Simulation summary

Cu7O8 [Cmmm] / r²SCAN / largest atomic moment: 0.55 μB / magnetisation: 0.00 T / size of the spin polarisation at Fermi level: 0.0 % / lead of parallel spins over the best other order: -29.4 meV per magnetic atom
inverse Heusler Fe2CoGa / r²SCAN / largest atomic moment: 2.79 μB / magnetisation: 1.59 T / size of the spin polarisation at Fermi level: 51 % / lead of parallel spins over the best other order: 104 meV per magnetic atom [experimental value: Fe2CoGa (L2_1, Fm-3m): saturation moment per atom 1.27 μB]
LiMnGeF7 [Pnn2] / r2SCAN+rVV10 / largest atomic moment: 4.07 μB / magnetisation: 0.00 T / lead of parallel spins over the best other order: -26.7 meV per magnetic atom
V2O3 [Ibca] / r2SCAN+U (remark: the magnetic order is undecided) / largest atomic moment: 1.54 μB [experimental value: V2O3 (monoclinic, C2/c): ordered moment 1.2 μB (for V, low-temperature insulating phase)]
HfFeAs [Pnma] / r²SCAN / largest atomic moment: 2.46 μB / magnetisation: 0.00 T / size of the spin polarisation at Fermi level: 0.0 % / lead of parallel spins over the best other order: -32 meV per magnetic atom
MnV2O6 [I4/mmm] / r²SCAN / largest atomic moment: 3.81 μB / magnetisation: 0.00 T / lead of parallel spins over the best other order: -10 meV per magnetic atom
U4Ru7Ge6 [Im-3m] / GGA-PBE / largest atomic moment: 1.19 μB / magnetisation: 0.17 T / size of the spin polarisation at Fermi level: 57 % / lead of parallel spins over the best other order: 18 meV per magnetic atom
RbCuMnF6 [P-4m2] / r2SCAN+U / largest atomic moment: 3.84 μB / magnetisation: 0.28 T / size of the spin polarisation at Fermi level: 100 % / lead of parallel spins over the best other order: -46 meV per magnetic atom